Crystal & Space group & Case & Theory & Work function Φ [eV] \\
\hline
Mg-Ru-Sn compound MgRu$_2$Sn$_2$ & P4/mbm, no. 127 & (100) face, 7.4 Å film & r²SCAN+SOC & 4.5 \\